Computed values

r²SCAN run on Hf₅Si₃/Si (001) interface, with segregated Cl finished: interface energy = 0.83 J m-2
r2SCAN+rVV10 with HSE06 band edges run on TeO₃ (0001) on an ilmenite-type CaSnO₃ (0001) substrate finished: valence-band edge of TeO₃ above that of CaSnO₃ = -1.47 eV, conduction-band edge of TeO₃ above that of CaSnO₃ = -3.12 eV
r²SCAN run on Gd3Si5 on Si(110), with segregated P finished: interface energy = 0.72 J m-2
r²SCAN run on Ta on GaP(110) finished: interface energy = -0.18 J m-2